crystal  space group  method  remark  alloy formation enthalpy from the Pm-3m parent compounds TiAl<sub>3</sub> and ScAl<sub>3</sub> [meV per atom]
Al<sub>6</sub>TiSc  Fm-3m, cubic  HSE06  doubtful: it includes the strain energy of another functional's geometry  11.65